Computed values

Crystal  Case  Method  Remark  Size of the vacuum-level shift from one face to the other [eV]
m-Hf0.5Zr0.5O2 (-111) slab in vacuum (P21/c, 8 cation layers)  Hf and Zr in alternate planes, with 4 H2O taken up on each face per 44 Å² cell  r2SCAN on r2SCAN+rVV10 geometries  not checked against measurements; some molecules are loosely bound and turn easily; sensitive to the arrangement of H  0.05